Calculated properties

Within DFT-PBEsol, a 5-atom Bi cluster on Si(100)-(2×1), with one H on each dimer atom (lowest form found, unreacted with the surface) (remark: the same calculation in r2SCAN+rVV10 missed its lab check) is found to have an Eb/n relative to isolated gas-phase atoms (positive = bound) of 2.33 eV.
Within HSE06+D3(BJ)//r2SCAN+rVV10, a 6-atom Mn cluster on the bare m-HfO2(-111) surface (lowest form found, unreacted with the surface) (remark: the same calculation in r2SCAN+rVV10 missed its lab check; the flat form isn't level) is found to have an Eb/n relative to isolated gas-phase atoms (positive = bound) of 1.81 eV and an energy to split into supported clusters of 4 and 2 atoms of 1.07 eV.
Within HSE06+D3(BJ)//r2SCAN+rVV10, Ni_4 cluster on monolayer MoS2 (lowest form found, unreacted with the surface) (remark: the same calculation in r2SCAN+rVV10 missed its lab check) is found to have an Eb/n relative to isolated gas-phase atoms (positive = bound) of 2.50 eV and an energy to split into supported clusters of 2 and 2 atoms of 0.24 eV.